Computed values

A Hf vacancy (V<sub>Hf</sub>) in HZO (HfZrO<sub>4</sub>) in #7 (polar orthorhombic phase, Hf and Zr in alternate (001) planes, charge -1, spin 1/2, about C1 symmetry, nucleus: Zr with 7 O at 2.04 to 2.29 Å, 5.12 Å from the atom with the most spin) was studied in hybrid DFT (HSE06) (remark: the state is in doubt; the isotropic part is numerically unsure by about 3 MHz; the isotropic part lacks core polarization), where its a<sub>iso</sub>(⁹¹Zr) equals -0.40 MHz.